Computed values

KO₆Rb₃SSe in P3m1 by r2SCAN+D3(BJ) => mean electronic dielectric constant ε∞ 2.507, direction-averaged n(0) 1.583, optical birefringence (extraordinary minus ordinary) -0.039
BrClCuLi₄N in Imm2 by DFT-PBEsol (remark: doubtful) => mean electronic dielectric constant ε∞ 4.666, direction-averaged n(0) 2.160
AlCd₂LiSe₄ in I-4, external pressure of 2 GPa by r2SCAN+D4 => mean electronic dielectric constant ε∞ 5.445, direction-averaged n(0) 2.333, optical birefringence (extraordinary minus ordinary) -0.036
AlIn₂N₅Sc₂ in R3m by r2SCAN+D3(BJ)-ATM => mean electronic dielectric constant ε∞ 7.637, direction-averaged n(0) 2.764, optical birefringence (extraordinary minus ordinary) -0.027
Y2In3Ga3N8 in P3m1 by DFT-PBEsol (remark: doubtful) => mean electronic dielectric constant ε∞ 7.766, direction-averaged n(0) 2.787
NaLi3H4Se4 in C2 by DFT-r2SCAN => mean electronic dielectric constant ε∞ 3.147, direction-averaged n(0) 1.774
Li2BaCaSbAs in C2/m by DFT-PBEsol (remark: doubtful: it relaxed to a cell whose proportions differ from the given one's by over 8%) => mean electronic dielectric constant ε∞ 10.60, direction-averaged n(0) 3.256
AlGa₂InO₆ in Cm by DFT-PBEsol => mean electronic dielectric constant ε∞ 4.033, direction-averaged n(0) 2.008
BaBiCaO₆P in R3 by SOGGA11 => mean electronic dielectric constant ε∞ 5.137, direction-averaged n(0) 2.267, optical birefringence (extraordinary minus ordinary) -0.088
O₃PtSr in P6₃22 by AM05 => mean electronic dielectric constant ε∞ 4.553, direction-averaged n(0) 2.134, optical birefringence (extraordinary minus ordinary) 0.596
GeSSeSn in Cm by DFT-PBEsol (remark: doubtful) => mean electronic dielectric constant ε∞ 20.96, direction-averaged n(0) 4.578
KSrTlCl6 in P312 by r2SCAN+D4 => mean electronic dielectric constant ε∞ 2.731, direction-averaged n(0) 1.653
TlGeGaF6 in P3, on the lattice of TlSnGaF6 by DFT-r2SCAN (remark: doubtful) => mean electronic dielectric constant ε∞ 2.628, direction-averaged n(0) 1.621, optical birefringence (extraordinary minus ordinary) -0.058
S₂Se₂Sr₅Te in Cm by DFT-r2SCAN => mean electronic dielectric constant ε∞ 4.675, direction-averaged n(0) 2.162
BrCl₂F₄IK₄ in Amm2, (001) in-plane biaxial strain of -1.5% by GAM => mean electronic dielectric constant ε∞ 2.586, direction-averaged n(0) 1.608
Al₂AsSb in Pmm2 by DFT-PBEsol (remark: doubtful) => mean electronic dielectric constant ε∞ 11.03, κl,avg (300 K) 23.48 W/(m·K), orientation-averaged phonon thermal conductivity at room temperature for isotopically pure material 23.73 W/(m·K), direction-averaged n(0) 3.321